Calculated properties

Formula & Space group & System & Functional & Remark & Smallest-magnitude principal value of the ⁶⁹Ga hyperfine tensor [MHz] & Gallium-69 hyperfine parameter along the principal axis of second-strongest coupling [MHz] & Largest-magnitude principal value of the ⁶⁹Ga hyperfine tensor [MHz] \\
\hline
wurtzite GaN & P63mc & Al on Ga's site next to interstitial N, charge +1, spin 1, about Cs symmetry, nucleus: Ga with 4 N at 1.92 to 1.95 Å, 5.44 Å from the atom with the most spin, mean of 2 alike & HSE06 hybrid DFT & the isotropic part lacks core polarization & 5.39 & 5.58 & 8.10 \\